Computed values

r2SCAN+SOC gives tetragonal Rh$_{2}$SrB$_{2}$N in I4/mmm (at a pressure of 5 GPa) a volume of 12.2 Å³ per atom.

DFT-HSE06 predicts that Cu2Al2S2TeSe in P1 has a theoretical smallest direct gap of 2.315 eV.

r2SCAN+rVV10 predicts that monoclinic As2STeSe in #10 has a formation energy of -0.09 eV per atom.

DFT-HSE06 predicts that Hf4AgCu in P4/mmm has a volume of 19.9 Å³ per atom.